Task: estimate the PET-MAD-S 1.6 (machine-learned potential) result for In2PAs in P3m1.
Answer: V/N 27.0 Å3/atom